Calculated properties

r2SCAN meta-GGA predicts that YPdIn (space group P-62m) has an avg. Bader vol. (Y) of 16.0 Å^3, an avg. Bader vol. (Pd) of 25.4 Å^3 and an avg. Bader vol. (In) of 23.9 Å^3.
r2SCAN meta-GGA gives Y2Fe2Ni15 (space group R-3m) a calculated bandgap energy of 0.0 eV.
r²SCAN+U gives Li2UNbO6 (space group P21/c) an electron effective mass m* of 1.50 m_0.
r²SCAN+rVV10 gives C6H8N10O10 (space group P-1) a m*_DOS (electrons) of 5.8 m_0, an effective density of states in the conduction band at 300 K of 3.5e+20 cm⁻³, a CB1–CB2 separation of 0.10 eV, an effective mass (holes) of 3.3 m_0, a DOS effective mass m*_DOS (holes) of 8.9 m_0 and a valence-band effective DOS at 300 K of 6.6e+20 cm⁻³.